First-principles data

crystal	case	method	remark	result
bare Ru(0001)	band of the C-O stretch of CO bonded to W (the higher in wavenumber of 2 such; one mode per cell) at the reacting site after the step W(CO)6 → W(CO)5* + CO*, 1.0 nm² cell	rev-vdW-DF2	such values missed their lab check in r2SCAN+rVV10; the product may have lower forms	harmonic wavenumber 2047 cm-1
diffusion of the pair of substitutional Mo and a vacancy on Si sites in bulk fluorite NiSi2	-	r2SCAN	not checked against measurements; not relaxed in its magnetic state	migration barrier 2.43 eV
the aqueous cleavage of the B-O bond of BF2-OSi(OH)3 (a cluster model of borosilicate glass) by HO2⁻ (keeping its O-O bond)	3 further explicit waters, etchant at 1 mol/L, associative path	r2SCAN-D4/SMD//B3LYP-D4	this method missed its lab check; the change with temperature is unreliable; rough, as its top isn't a saddle	log10 of the Eyring rate per bond in s⁻¹ (80 °C, 1 mol/L of etchant) -2.5
a Si dangling bond (backed by two Si and one O) near the interface of HfO2 on Si(001)	0.4 Å into the Si from interface 1, the upper (001) face of Si against HfO2, total charge 0, reaction: Si-H + H2O → Si-OH + H2	HISS + transition-state theory with a kT/h prefactor	one path at one site in one model; the reactants have a lower arrangement; the start differs between HSE06 and r2SCAN; not checked against measurements	log10 of the zero-point-corrected forward rate per second (at 125 °C) -6.4; log10 of the zero-point-corrected forward rate per second (at 400 °C) 1.7